Calculated properties

crystal, symmetry, system, method, relative energy vs. the P3m1 ordering with 25% heteroatomic pairs [meV per atom]
ordered Ga0.5Al0.5N, "P3m1, #156", P3m1 order with 38% unlike pairs, DFT (PBEsol), 0.789